Calculated properties

| crystal | symmetry | system | functional | result |
|---|---|---|---|---|
| trigonal MnHgS2 | P3m1 | constrained to the CdHgS2 lattice | PBEsol | magnetic moment 1.25 Bohr magnetons per atom |
| tetragonal Mg2ZrTiO6 | P4/mmm | - | PBEsol | elastic constant C33 345.6 GPa; elastic constant C44 55.09 GPa |
| Ce2TiO6 | P-3m1 | - | PBEsol | D_calc 6.641 g cm⁻³; avg. NN distance r_NN 2.158 angstrom; unit-cell edge length a 3.754 angstrom; lattice parameter c 8.688 angstrom; average of the 8 shortest interatomic distances from the Ti site 2.151 angstrom |
| monoclinic CoPtNi2 | C2/m | - | MACE-MPA-0 (machine-learned potential) | ΔH_f -0.03 eV/atom |